First-principles data

crystal & case & theory & remark & result \\
\hline
SiHI$_2$ adsorbed on the PF$_3$-precovered Si-terminated Mo$_3$Si(110) surface (3.7 PF$_3$/nm²) & slab area 1.35 × 10⁻¹⁴ cm² per cell & rev-vdW-DF2 & the layer rearranges into a higher form than its reference, and a lower one may exist; an adsorbed state may be short-lived & minimum adsorbate–surface I–Mo distance 2.98 Å; minimum adsorbate–surface I–Si distance 3.09 Å; minimum adsorbate–surface Si–Mo distance 2.51 Å; longest I–Si bond in the adsorbed species 2.71 Å; intra-adsorbate Si–H bond length 1.49 Å \\
adsorbed CH$_3$I on Si-terminated Mo$_5$Si$_3$(110) & - & rev-vdW-DF2 & - & minimum adsorbate–surface I–Mo distance 2.79 Å; intra-adsorbate C–H bond length 1.09 Å; intra-adsorbate C–I bond length 2.21 Å \\